{"compound": "amorphous In-Ga mixed oxide with a molar In-to-Ga ratio of 1:1", "system": "O atom (bonded to 3 In and 1 Ga; to 3 In without the defect; 2.28 Å from the defect) at interstitial H (charge -1; as a hydroxyl; nearest metals In at 2.5 Å, In at 2.5 Å, In at 2.6 Å, In at 2.8 Å and Ga at 3.0 Å)", "method": "r2SCAN", "remark": "not checked against measurements; a learned potential made the glass; metals trap two of the electrons, and in HSE06 such forms are almost never as stable as charge +1; includes a lasting rearrangement of the glass; without the cell's charged background, about 0.2 eV higher per unit of positive charge; with the core hole its sign may differ", "ΔE_B(O 1s, initial state) with respect to the pristine-film O average [eV]": -0.30, "defect-induced initial-state shift in the O 1s binding energy of the same atom [eV]": -0.10}
{"compound": "alpha-quartz SiO2", "space_group": "P3221", "system": "P on Si's site next to interstitial H, net spin 1 μB at charge -1 and 0 μB at charge -2, in a metastable form at charge -1", "method": "r2SCAN", "remark": "one charge is never the lowest (negative U); the pair isn't bound at some charges; this method missed its lab check", "(-1/-2) level relative to the valence band maximum [eV]": 4.07, "(-1/-2) level's depth below the conduction band minimum [eV]": 2.54}